ferroelectric orthorhombic HfO2 (100)/body-centered cubic W (100) junction by r2SCAN+rVV10 (remark: this method missed its lab check) -> static dielectric constant ε⊥ of the film perpendicular to its plane 18.5
I-42d AgAlS2(110) on I-42d MgGeP2(110) by r2SCAN+rVV10 -> interfacial separation energy per unit area 1.58 J m-2, shortest cross-interface distance d_min 2.32 Å, dipole-induced energy shift at the interface 0.28 eV
rhombohedral YOF (0001)/monoclinic TiS3 (10-1) junction by r2SCAN+rVV10 -> work of separation (WoS) 0.37 J m-2, shortest film–substrate distance 2.16 Å, dipole-induced potential shift at the interface -0.38 eV
Im-3m Nb(110) on I-42m Cu2ZnSiTe4(001) by r2SCAN+rVV10 -> shortest film–substrate distance 2.61 Å, dipole-induced potential shift at the interface 0.26 eV
CuAu-type NbIr (110)/cubic Ir (110) junction by r2SCAN+rVV10 -> work of separation (WoS) 6.21 J m-2, shortest film–substrate distance 2.48 Å, contact potential difference Φ(NbIr) − Φ(Ir) -0.47 eV
Al2O3/CrSi3 interface by DFT-r2SCAN (remark: a learned potential made the glass) -> work function of the metal surface exposed by separating the interface 4.795 eV, unrelaxed work of separation 1.344 J m-2
Al0.4375Ga0.5625As/Al0.3125Ga0.6875As on GaAs(001) by HSE06 + spin-orbit coupling -> barrier height for electrons going from Al0.4375Ga0.5625As to Al0.3125Ga0.6875As -0.124 eV, barrier height for holes going from Al0.4375Ga0.5625As to Al0.3125Ga0.6875As -0.073 eV, calculated energy gap of Al0.4375Ga0.5625As 1.916 eV, calculated energy gap of Al0.3125Ga0.6875As 1.718 eV
film of Al0.9Si0.1O1.55 on SiGe by r2SCAN with hybrid band edges (remark: a learned potential made the glass; this method failed its lab check) -> barrier height for electrons going from SiGe to Al0.9Si0.1O1.55 2.174 eV, barrier height for holes going from SiGe to Al0.9Si0.1O1.55 4.445 eV
amorphous Pr0.6Sc0.4O1.5 on 4H-SiC by dielectric-dependent PBE0 (remark: a learned potential made the glass; 4f levels left out) -> calculated Eg of the dielectric 5.387 eV
ZrCo contact on 3C-SiC (110) by r2SCAN with HSE06 band edges (remark: this method failed its lab check) -> φBn 0.17 eV, φBp 2.06 eV
P63/mmc Ti2AlC(0001) on P42/nmc Nb4O5(101) by r2SCAN+rVV10 -> work of separation (WoS) 3.31 J m-2, shortest film–substrate distance 1.98 Å, contact potential difference Φ(Ti2AlC) − Φ(Nb4O5) 1.51 eV
rhombohedral KHoS2 (10-14)/cubic PbSe (110) heterojunction by r2SCAN+rVV10 with HSE06 band edges (remark: 4f levels left out) -> barrier height for holes going from KHoS2 to PbSe -1.27 eV